Computed values

| Crystal | Case | Theory | Remark | log10 θ_mol,eq (fractional, non-reactive) at 250 °C |
|---|---|---|---|---|
| amorphous SiO2 with 4.1 OH per nm² | bis(tert-butylimido)bis(dimethylamido)molybdenum adsorbed on a full inhibitor layer of acetic acid (bound by AcOH + OH* → C2H3O2* + H2O; 3.4 per nm²), 1.45 nm² cell, gas at 10 Pa | transition-state theory on optB88-vdW//r²SCAN+rVV10 | not checked against measurements; one patch of a glass that a learned potential made; the slab has a lower form; with estimated vibrations | -5.3 |